Task: estimate the optB88-vdW//r²SCAN+rVV10 result for the reaction [C4H9S]* + AlCl3 → Cl* + [C4H9S]AlCl2* at a full inhibitor layer of butanethiol (bound by BuSH → C4H9S* + ½ H2; 6.1 per nm²), less one molecule per cell, on bare W(110) (1.48 nm² cell) (remark: not checked against measurements; other bonds change too; the reference layer relaxed to a lower form).
Answer: energy of the adsorbed products relative to the separated reactants -1.35 eV and overall energy change of reaction from isolated reactants to isolated products 1.42 eV

Q: What does r²SCAN+rVV10 give for MoO2Cl2 adsorbed on a full inhibitor layer of aniline (bound by aniline + OH* → C6H6N* + H2O; 3.6 per nm²), less one molecule per cell, on wurtzite-type CoO(0001) surface with a bridging OH coverage of 5.7 nm⁻² (model of the native oxide of Co) (1.40 nm² supercell)?
A: The shortest O–Co distance between the molecule and the surface (O in the molecule, Co in the surface) is 2.03 Å, the shortest Mo–O distance between the molecule and the surface (Mo in the molecule, O in the surface) is 2.03 Å, the height of the precursor Mo atom above the topmost heavy atom of the undisturbed layer is -2.4 Å and the Bader net charge of the adsorbate is -0.39 e.

Task: estimate the transition-state theory on r²SCAN+rVV10 result for the reaction O-H* + HfCl4 → O-HfCl3* + HCl at a full inhibitor layer of aniline (bound by aniline + NH2* → C6H6N* + NH3; 3.8 per nm²), less one molecule per cell, on aminated monoclinic HfO2(001), with 3.8 bridging NH2 and 3.8 bridging OH per nm² (1.06 nm² cell, gas at 10 Pa) (remark: not checked against measurements; from a constrained structure, not a true saddle; the products lie above the transition state; the slab has a lower form; with estimated vibrations).
Answer: log10(r_net / s⁻¹) per site at 150 °C, competing reactions neglected 0.6, log10(r_net / s⁻¹) per site at 250 °C, competing reactions neglected 3.0 and log10(r_net / s⁻¹) per site at 350 °C, competing reactions neglected 4.0

Task: estimate the rev-vdW-DF2//r²SCAN+rVV10 result for the reaction CoCp(CO)2 → Co(C5H5)(CO)* + CO* (CoCp(CO)2 = dicarbonyl(cyclopentadienyl)cobalt) at a full inhibitor layer of aniline (bound by aniline → C6H6N* + ½ H2; 5.4 per nm²) on clean Cu(111) surface (1.48 nm² supercell) (remark: not checked against measurements; a surface atom is drawn up, over an unknown barrier; from a constrained structure, not a true saddle).
Answer: apparent activation energy relative to the separated reactants 2.87 eV, activation energy E_a referenced to the adsorbed state 3.23 eV and ΔE_TS = E_TS(with inhibitor) − E_TS(without inhibitor), best site on each surface 3.47 eV

Task: estimate the rev-vdW-DF2//r²SCAN+rVV10 result for the reaction C4H10O3P* + H2 → BuPO3H2 + H* at a full inhibitor layer of butylphosphonic acid (bound by BuPO3H2 → PC4H10O3* + ½ H2; 5.6 per nm²) on bare TiN(100) (1.78 nm² cell) (remark: r2SCAN+rVV10 missed its lab check on layers' densities and losses).
Answer: energy of the adsorbed products relative to the separated reactants 2.24 eV, overall energy change of reaction from isolated reactants to isolated products 3.61 eV and energy required to desorb the gaseous product 1.37 eV

Q: What does rev-vdW-DF2//r²SCAN+rVV10 give for bis(cyclopentadienyl)ruthenium adsorbed on Si(100)(2×1) saturated with one OH/H pair per dimer (all OH on one side of the row) (1.18 nm² supercell) (remark: not checked against measurements)?
A: The adsorption energy for molecular (undissociated) adsorption, negative if favourable is -0.78 eV.

Task: estimate the transition-state theory on r²SCAN+rVV10 result for the reaction Si-[C3H9Si]* + Hf(NMe2)4 → Si-Hf(NMe2)3* + [C3H9Si]NMe2* (Hf(NMe2)4 = tetrakis(dimethylamido)hafnium) at a full inhibitor layer of (dimethylamino)trimethylsilane (bound by SiMe3(NMe2) → SiC3H9* + C2H6N*; 1.3 per nm²) on bare C54-TiSi2(001) (1.57 nm² cell, gas at 10 Pa) (remark: not checked against measurements; the slab has a lower form; with estimated vibrations).
Answer: log10(r_net / s⁻¹) per site at 150 °C, competing reactions neglected -20.9, log10(r_net / s⁻¹) per site at 250 °C, competing reactions neglected -18.3 and log10(r_net / s⁻¹) per site at 350 °C, competing reactions neglected -16.5

Q: What does transition-state theory on optB88-vdW//r²SCAN+rVV10 give for the reaction [C4H12NSi]* + RuCpEt(CO)2 → [C4H12NSi]Ru(C5H5)Et(CO)* + CO (RuCpEt(CO)2 = dicarbonyl(cyclopentadienyl)(ethyl)ruthenium) at a full inhibitor layer of bis(dimethylamino)dimethylsilane (bound by SiMe2(NMe2)2 + H* → SiC4H12N* + C2H7N; 2.1 per nm²) on amorphous SiO2 with 4.1 OH per nm² (1.45 nm² cell, gas at 10 Pa) (remark: not checked against measurements; from a constrained structure, not a true saddle; one patch of a glass that a learned potential made; the slab has a lower form; with estimated vibrations)?
A: The log10 of the rate constant from the adsorbed state in s⁻¹ at 250 °C is -11.6.

Q: What does transition-state theory on optB88-vdW//r²SCAN+rVV10 give for the reaction O-H* + RuCp2 → O-Ru(C5H5)* + CpH (RuCp2 = bis(cyclopentadienyl)ruthenium) on OH/4H-SiC(0001) (one OH on every first-layer Si) (lateral cell area 0.98 nm², under 10 Pa of gas) (remark: r2SCAN+rVV10 missed its lab check on sticking probabilities; a lower path may exist; on the hexagonally stacked one of this polytype's two terraces)?
A: The log10(r_net / s⁻¹) per site at 150 °C, competing reactions neglected is -25.3, the log10(r_net / s⁻¹) per site at 250 °C, competing reactions neglected is -20.4, the log10(r_net / s⁻¹) per site at 350 °C, competing reactions neglected is -17.1 and the log10(r_net / s⁻¹) per site at 450 °C, competing reactions neglected is -14.7.

Q: What does transition-state theory on HSE06-D3(BJ)//r²SCAN+rVV10 give for the reaction MoF6 → MoF5* + F* on hydroxylated wurtzite ZnO(0001), with 5.6 bridging OH per nm² (1.08 nm² cell, gas at 10 Pa) (remark: r2SCAN+rVV10 missed its lab check on sticking probabilities; other bonds change too; the polar slab has an unscreened field)?
A: The log10 of the reverse rate constant in s⁻¹ at 250 °C is 7.9.

Task: estimate the r²SCAN+rVV10 result for the reaction Ru(dmbd)(CO)3 → RuC9H10O3* (in which its C bonds to the surface's O; Ru(dmbd)(CO)3 = tricarbonyl(2,3-dimethylbutadiene)ruthenium) on clean, unfunctionalized surface of amorphous Al2O3 (1.11 nm² supercell) (remark: one patch of a glass that a learned potential made).
Answer: d(C–O) of the new bond in the product 1.37 Å

Task: estimate the r²SCAN+rVV10 result for the reaction Hf(NEtMe)4 → Hf(NEtMe)3* + NEtMe* (Hf(NEtMe)4 = tetrakis(ethylmethylamido)hafnium) on Mo(110), with half a layer of O in threefold hollows (2×1) (1.12 nm² cell) (remark: not checked against measurements).
Answer: energy of the adsorbed products relative to the separated reactants -2.87 eV

Task: estimate the optB88-vdW//r²SCAN+rVV10 result for the reaction Ru(acac)(CO)2* + H2 → RuH(CO)2* + Hacac on amorphous Si3N4 with 4.3 NH2 and 4.3 NH per nm², carrying the product of N-H* + Ru(acac)2(CO)2 → N-Ru(acac)(CO)2* + Hacac (2.33 nm² supercell) (remark: not checked against measurements; its edge-sharing tetrahedra may be unusually reactive; one patch of a glass that a learned potential made; the precursor's own reaction is doubtful; the slab has a lower form).
Answer: activation energy E_a referenced to the adsorbed state 0.97 eV, apparent activation energy relative to the separated reactants 0.63 eV, energy of the adsorbed products relative to the separated reactants 0.07 eV, overall energy change of reaction from isolated reactants to isolated products 0.49 eV and energy required to desorb the gaseous product 0.42 eV

Q: What does transition-state theory on ωB97M-V//r²SCAN+rVV10 give for SiCl4 adsorbed on Si0.5Ge0.5(100)-(2×1), with one Cl on each dimer atom (1.22 nm² cell, gas at 10 Pa) (remark: not checked against measurements; one random arrangement of the alloy)?
A: The lg θ_eq for molecular adsorption at 250 °C, with no reactions considered is -9.3.

Task: estimate the optB88-vdW//r²SCAN+rVV10 result for the reaction C4H9S* + H2 → BuSH + H* at a full inhibitor layer of butanethiol (bound by BuSH + OH* → C4H9S* + H2O; 3.8 per nm²) on disordered RuO2 adlayer on Ru(0001) with surface OH coverage of 3.8 per nm² (model of native RuOx on Ru) (1.57 nm² supercell) (remark: r2SCAN+rVV10 missed its lab check on layers' densities and losses; a structure isn't fully relaxed; its electronic state is in doubt; one patch of a glass that a learned potential made).
Answer: activation energy E_a referenced to the adsorbed state 1.15 eV and apparent activation energy relative to the separated reactants 0.92 eV

Q: What does r²SCAN+rVV10 give for the reaction Ru(EtCp)2 → C14H17Ru* + H* (by C-H scission, on the surface's metal atoms; Ru(EtCp)2 = bis(ethylcyclopentadienyl)ruthenium) at a full inhibitor layer of butanethiol (bound by BuSH → C4H9S* + ½ H2; 5.7 per nm²), less one molecule per cell, on (2×2) oxygen-covered Ru(0001) surface (¼ ML in threefold hcp sites) (1.76 nm² supercell) (remark: not checked against measurements; an unconfirmed saddle; the reference layer relaxed to a lower form)?
A: The apparent activation energy relative to the separated reactants is 1.04 eV, the activation energy E_a referenced to the adsorbed state is 1.64 eV and the ΔE_TS = E_TS(with inhibitor) − E_TS(without inhibitor), best site on each surface is 2.14 eV.